Simulation summary

- FePS3 (C2/m): r²SCAN+rVV10 D_calc 3.13 g/cc; vs expt.: density = 3.1 g/cm³ (X-ray density, X-ray diffraction)
- Mn3Cr2I12 (R-3): r²SCAN+U+rVV10 D_calc 5.33 g/cc, decomposition energy ΔE_d (compound minus competing phases) 124 meV atom⁻¹
- strontium cadmium uranium oxide Sr2CdUO6 (P21/c): r2SCAN D_calc 6.88 g/cc, decomposition energy ΔE_d (compound minus competing phases) 2 meV atom⁻¹, atomisation energy per atom 5.69 eV/atom
- A15 V3Si: r2SCAN D_calc 5.87 g/cc, atomisation energy per atom 5.18 eV/atom, DOS(E_F) 1.21 per eV per atom; vs expt.: density = 5.74 g/cm³ (specific gravity)
- Sr3CoO5 (P63): r²SCAN+U D_calc 4.76 g/cc, decomposition energy ΔE_d (compound minus competing phases) 25 meV atom⁻¹
- BaLa2ZnS5 (I4/mcm): r²SCAN+rVV10 D_calc 4.93 g/cc, decomposition energy ΔE_d (compound minus competing phases) -24 meV atom⁻¹, atomisation energy per atom 5.29 eV/atom
- TiOF2 (P3121): r2SCAN D_calc 3.06 g/cc, decomposition energy ΔE_d (compound minus competing phases) -53 meV atom⁻¹, atomisation energy per atom 5.89 eV/atom; vs expt.: TiOF2 (cubic, Pm-3m): density = 3.09 g/cm³ (X-ray diffraction)
- vanadium oxide V2O5 (C2/m): r²SCAN+U D_calc 3.30 g/cc, decomposition energy ΔE_d (compound minus competing phases) 43 meV atom⁻¹; vs expt.: V2O5 (rhombic, Pmmn): density = 3.357 g/cm³ (291 K)